Calculated properties

We ran HSE06 on r²SCAN geometries on a metal with a share of the trapped electrons at an O vacancy (charge 0) in a-InGaZnO4 obtained at a quenching rate of 3 K ps⁻¹ (remark: such values missed their lab check, which had only other elements; a learned potential made the glass; some sites may ionize in a larger cell; some sites include a lasting rearrangement of the glass) and found that its site-averaged magnitude of C_Q for ¹¹⁵In (18 sites with In in that position) is 276 MHz, its smallest ¹¹⁵In NMR quadrupolar coupling magnitude C_Q among 18 sites where the atom in question is indium is 77 MHz, its largest absolute ¹¹⁵In quadrupole coupling constant C_Q among 18 sites where the atom is In is 499 MHz, its site-to-site variation in the absolute ¹¹⁵In quadrupole coupling constant C_Q (1σ, 18 indium sites) is 123 MHz, its unsigned ¹¹⁵In QCC (C_Q), avg. of the 8 sites with In–O CN of 4 is 285 MHz and its unsigned ¹¹⁵In QCC (C_Q), avg. of the 8 sites with In–O CN of 5 is 219 MHz.